With r2SCAN+rVV10, we obtain for the cubic PbSe(110)/cubic GaP(110) interface a work of separation of 0.47 J/m², a shortest distance across of 2.47 Å and an interface dipole of -0.78 eV.

Calculations on the hexagonal PtSb(10-10)/cubic GeTe(100) interface with r2SCAN+rVV10 (remark: this method failed a lab check: work of separation) yield a work of separation of 0.55 J/m².

With r2SCAN+rVV10, we obtain for the Bi<sub>2</sub>O<sub>3</sub>(−101)/Co(0001) interface (remark: this method failed its lab check) a work of separation of 1.10 J/m², a work of adhesion (at most twice the metal's surface energy) of 1.10 J/m² and a contact angle of 125 degrees.

With r2SCAN+rVV10, we obtain for the trigonal MgAl<sub>2</sub>C<sub>2</sub>(0001)/cubic Li<sub>2</sub>Te(111) interface a work of separation of 0.46 J/m², a shortest distance across of 2.40 Å and an interface dipole of 0.46 eV.

Calculations on Cmc21 Si2N2O(010) on P63mc BeO(11-20) with r2SCAN+rVV10 yield a work of separation of 2.70 J/m², a shortest distance across of 1.64 Å and an interface dipole of 1.08 eV.

Calculations on the tetragonal Cu<sub>2</sub>HgSiTe<sub>4</sub>(001)/cubic ZnRh<sub>2</sub>O<sub>4</sub>(100) interface with r2SCAN+rVV10 yield a work of separation of 1.61 J/m², a shortest distance across of 1.85 Å and an interface dipole of -0.97 eV.

With r2SCAN+rVV10, we obtain for the tetragonal Gd<sub>2</sub>BiO<sub>2</sub>(001)/orthorhombic Y<sub>3</sub>Ge<sub>5</sub>(011) interface a work of separation of 2.01 J/m², a shortest distance across of 2.97 Å and a contact potential of -0.61 eV.

Calculations on the rhombohedral PdCoO<sub>2</sub>(01-12)/orthorhombic ScAlN<sub>2</sub>(010) [wurtzite (10-10)] interface with r2SCAN+rVV10 (remark: this method failed a lab check: work of separation) yield a work of separation of 1.69 J/m².